DFT results

Crystal, Space group, Functional, Result
BaCd, Pm3̄m, PBEsol, phonon-limited resistivity at 300 K along the best direction 22.99 μΩ cm; ratio of the highest to the lowest resistivity by direction 1.00; resistivity at 300 K of a square wire 8 nm wide 34.2 μΩ cm
LaTiSi3, P63/mmc, "phonons alone in PBEsol, at 300 K", mean free path of electrons at 300 K 13.4 nm